Calculated properties

* trigonal CdMnO2 (P3m1), using the CdZnO2 cell parameters: DFT-LDA magnetic moment per atom 1.2 μB/atom
* VTaO4 (R-3m): PBEsol+U magnetic moment per atom 0.3 μB/atom
* monoclinic MgSnGe2N4 (Cm), at 20 gigapascals: DFT (PBEsol) (remark: doubtful) orientationally averaged effective hole mass (harmonic average) 0.666 m_0
* rhombohedral SnSb2Se2Te2 (R-3m): DFT (PBEsol) DOS near EF (about ±0.2 eV) 0.222 states/eV per atom